Calculated properties

DFT (r2SCAN) run on polar orthorhombic hafnium oxide [Pca2₁], La_Hf defect, spin-polarized, total moment 1 μB at charge state 0 and 0 μB at charge state -1 (remark: the same atoms are lower as another defect; from an extrapolated curve; such values missed their lab check) finished: Franck–Condon relaxation energy in charge state 0 after a vertical transition from charge state -1 = 0.69 eV, Huang–Rhys factor in charge state 0, starting from the geometry of charge state -1 = 21